Calculated properties

r²SCAN+rVV10 run on ordered Hf0.75Zr0.25O2 (space group P-42m, no. 111), In-on-Zr substitution, 1/4 substitution finished: total spin moment ms of the cell = 0.999 μ_B, maximum local spin moment = 0.038 μ_B
AM05 run on GeSi5N8 (space group Pm), neutral N interstitial, 28-atom cell finished: total spin moment ms of the cell = 1 μ_B, maximum local spin moment = 0.541 μ_B
rev-vdW-DF2 run on chromium silicon tritelluride (CrSiTe3) (space group R-3, no. 148), neutral Si self-interstitial, 30-atom supercell (remark: doubtful: the moment doesn't fit the electron count, so bands are partly filled on this k-mesh) finished: total spin moment ms of the cell = 17.75 μ_B, maximum local spin moment = 3.036 μ_B
r2SCAN run on GaInO6Sc2 (space group R3, no. 146), neutral Sc-site vacancy (site 1 of 2), 40-atom supercell finished: total spin moment ms of the cell = 3 μ_B, maximum local spin moment = 0.636 μ_B
r2SCAN run on magnesium chromite (MgCr2O4) (space group I41/amd, no. 141), neutral Cr-site vacancy, 28-atom supercell finished: total spin moment ms of the cell = 1.999 μ_B, maximum local spin moment = 2.842 μ_B
r2SCAN run on Mg2SiO4 (space group Fd-3m), Al substituting for Si, 1 in 8 (remark: doubtful) finished: total spin moment ms of the cell = 0.000 μ_B, maximum local spin moment = 0.000 μ_B
r²SCAN0 run on ordered WS0.5Se1.5 (space group P3m1, no. 156), neutral W antisite on the Se site (site 3 of 3), 24-atom supercell (remark: doubtful) finished: total spin moment ms of the cell = 0.500 μ_B, maximum local spin moment = 0.679 μ_B
PBE run on beta-trisilicon tetranitride (space group P63/m, no. 176), neutral N-site vacancy (site 2 of 2), 28-atom supercell (remark: doubtful) finished: total spin moment ms of the cell = 0.492 μ_B, maximum local spin moment = 0.031 μ_B
PBE0 run on Al5P3As2 (space group Cm), neutral P vacancy (site 3 of 3), 30-atom cell (remark: doubtful) finished: total spin moment ms of the cell = 1 μ_B
PBEsol run on HfZrO4 (space group P21/m), F substituting for O (site 3 of 4), 6.25% F finished: total spin moment ms of the cell = 0.964 μ_B, maximum local spin moment = 0.144 μ_B
PBEsol run on MgMnTe2 (space group P-4m2, no. 115), Ag-on-Mn substitution, 1/8 substitution finished: total spin moment ms of the cell = 4 μ_B, maximum local spin moment = 4.331 μ_B
PBEsol run on ordered Ga0.4Al0.6P (space group Cm, no. 8), neutral P-site vacancy (site 1 of 5), 30-atom supercell (remark: doubtful) finished: total spin moment ms of the cell = 0.333 μ_B, maximum local spin moment = 0.028 μ_B